1. cyclo[CCH2CHCHCHCHCH2CH] on Al-terminated θ-CuAl2(001): optB88-vdW//rev-vdW-DF2 (remark: the same calculation in rev-vdW-DF2 missed its lab check) formation energy with CH4(g) and H2(g) as reference states 8.09 eV
2. pair of neutral Ni and La atoms in vacuum, lowest electronic state found, relative to the separated-atom limit: scalar-relativistic PBE0 (remark: not checked against measurements) interaction energy at a separation of 0.3 Å 9452.4 eV, interaction energy at a separation of 0.35 Å 6343.8 eV, interaction energy at a separation of 0.4 Å 4434.2 eV, interaction energy at a separation of 0.45 Å 3110.1 eV, interaction energy at a separation of 0.5 Å 2215.5 eV, interaction energy at a separation of 0.6 Å 1210.4 eV
3. 2H-aluminum nitride, point defect Ti_Al, net charge +1 e: r²SCAN d(Ti–N) for the 3 closest N atoms 1.92 Å, stretching force constant between titanium and each of its 3 nearest nitrogen atoms 13.6 eV/Å², separation between titanium and its 4th closest neighboring nitrogen atom 1.93 Å, k_stretch(Ti–N) for the 4th nearest N 11.6 eV/Å²
4. H-doped Σ5 (310)[001] symmetric tilt grain boundary of bcc Mo, one solute per 0.78 nm² of boundary area: r²SCAN (remark: not checked against measurements) FS segregation energy with the solute in its most stable site on either fracture surface, interstitial site in bulk Mo as zero (negative = bound) -1.38 eV
5. OH-terminated amorphous SiO2 (4.1 OH nm⁻²), reaction O-H* + MoO2Cl2 → O-MoO2Cl* + HCl at a full inhibitor layer of pinacolborane (bound by HBpin + H* → BC6H12O2* + H2; 2.8 per nm²), supercell area 1.45 nm², p_gas = 10 Pa: transition-state theory on r2SCAN+rVV10 (remark: not checked against measurements; one patch of a glass that a learned potential made; the reference layer relaxed to a lower form; the slab has a lower form; with estimated vibrations) Arrhenius activation energy of the surface reaction starting from the adsorbed state at 400 °C 1.62 eV, base-10 logarithm of the Arrhenius A factor for reaction from the adsorbed precursor state in s⁻¹ at 400 °C 12.4, base-10 logarithm of the unimolecular rate constant from the adsorbed state in s⁻¹ at 400 °C 0.3, log10 of the reverse rate constant in s⁻¹ at 400 °C 11.7, log10 of the reaction probability at 400 °C -13.8
6. gaseous GeHMe2Cl, name: chlorodimethylgermane: CCSD(T)//ωB97X-D3(BJ) (remark: not checked against measurements; the ion is at best metastable; a dipole-bound anion wouldn't show in this basis) EA_adiab -0.26 eV
7. unsupported (001) nanosheet comprising 6 cationic layers of orthorhombic Pca21-Hf0.5Zr0.5O2, polar axis: c, ordering: alternate Hf and Zr planes, cell area: 26 Å², adsorbed per face: 2 H2O/cell, positive-to-negative face transfer: 1 H⁺/cell: r2SCAN+rVV10 (remark: not checked against measurements) ECoN in cation layer 1 (numbered from the positive face of the polarization) 6.7, ECoN in cation layer 2 (numbered from the positive face of the polarization) 6.8, ECoN in cation layer 3 (numbered from the positive face of the polarization) 6.8, ECoN in cation layer 4 (numbered from the positive face of the polarization) 6.8, ECoN in cation layer 5 (numbered from the positive face of the polarization) 6.7, ECoN in cation layer 6 (numbered from the positive face of the polarization) 6.8
8. amorphous Al2O3 with a surface OH density of 7.2 nm⁻², Hf atom (in C12H33HfN4; bonded to 4 N, and to O of the surface) of reacted Hf(NEtMe)4 (turned into C12H33HfN4 (with H from the slab, on O)), adsorbate coverage of 0.45 per nm²: PBEsol ΔSCF on r2SCAN+rVV10 geometries (remark: not checked against measurements; one small patch, and a learned potential made the glass; the surface is metastable, as it has a lower form; other products may be lower; less sure for a transition metal in a compound) chemical shift of the Hf 4f7/2 binding energy relative to hafnium bonded to 4 nitrogen atoms in gaseous tetrakis(ethylmethylamido)hafnium 0.54 eV
9. Sc-doped Cu Σ5 (310)[001] symmetric tilt grain boundary (fcc), one solute per 0.81 nm² of boundary area: RPBE (remark: only its sign in r2SCAN was checked against measurements) free-surface minus interface segregation energy per solute atom (Rice-Wang, negative = embrittling), with the most stable site on either fracture surface 0.81 eV
10. amorphous InGaZnO4, O atom (bonded to 2 In, 1 Ga and 1 Zn; 2.61 Å from the defect) at an O vacancy holding one H (charge +1; as H on metal; the missing O was bonded to 1 In, 2 Ga and 1 Zn; nearest metals Ga at 1.9 Å, Zn at 2.1 Å, In at 2.3 Å, Ga at 2.5 Å and Ga at 2.9 Å): HSE06 on r2SCAN geometries (remark: such values missed their lab check; a learned potential made the glass) ¹⁷O C_Q 5.72 MHz
11. the reaction cyclo[CH2CH2CH2CHCH]* → cyclo[CH2CH2CHCHCH]* + H* on Ru(0001): rev-vdW-DF2 (remark: this method missed its lab check) intrinsic activation energy of the surface step, from the adsorbed reactant 0.23 eV, E_TS relative to the gas-phase reactant -1.31 eV
12. C on Si's site near the interface of SiO2 on 4H-SiC(1-100), 1.1 Å into the 4H-SiC from interface 1, at a site bonded to 3 C + 1 O: HSE06 (remark: one site in one model; includes a wider rearrangement of the stack; its rebonding leaves an atom further out short of a bond; this method missed its lab check) effective correlation energy U_eff at charge state +1 -0.37 eV
13. gas-phase oxygen transfer Ru(dmbd)(CO)2 + N2O → RuO(dmbd)(CO)2 + N2, dmbd: 2,3-dimethylbutadiene: ωB97M-V//ωB97X-D3(BJ) (remark: spin-contaminated) ratio of the Eckart tunneling-corrected to the uncorrected rate constant for the highest TS at 100 °C 1.3, ratio of the Eckart tunneling-corrected to the uncorrected rate constant for the highest TS at 200 °C 1.2, ratio of the Eckart tunneling-corrected to the uncorrected rate constant for the highest TS at 300 °C 1.1, ratio of the Eckart tunneling-corrected to the uncorrected rate constant for the highest TS at 400 °C 1.1
14. Ce-doped t-Hf0.5Zr0.5O2 (P42/nmc, 18.8% Ce on cation sites), zero pressure, one Hf13Zr13Ce6O64 SQS: r²SCAN (remark: the same calculation in r2SCAN+rVV10 missed its lab check; the tetragonal cell is distorted, and is tetragonal only on average) energy relative to the polar orthorhombic Pca2_1 phase 8.5 meV per formula unit
15. diamond cubic silicon, (C_Si + Co_i) complex, charge 0, spin 1/2, about C2v symmetry, nucleus: Si with 4 Si at 2.33 to 2.40 Å and 1 Co at 2.34 Å, 2.34 Å from the atom with the most spin, mean of 2 alike: DD-PBE0 on HSE06 geometries (remark: the isotropic part lacks core polarization) ²⁹Si isotropic hf coupling (A_xx + A_yy + A_zz)/3 -2.84 MHz, anisotropic HF interaction constant b for ²⁹Si (defined by A∥ = a + 2b) -4.74 MHz
16. Al-doped 3C-SiC (F-43m) with 3.7% of the Si sites substituted (1.8×10²¹ cm⁻³), periodic charge-neutral doping, pristine r2SCAN lattice constants, SOC not included: LAK on r2SCAN geometries (remark: not checked against measurements) hole Fermi energy E_v − E_F of the undoped host at equal hole density in the rigid-band approximation 0.184 eV, density of states at the Fermi energy for a rigid-band model of the pristine host with equal hole density 1.4e+22 per eV per cm³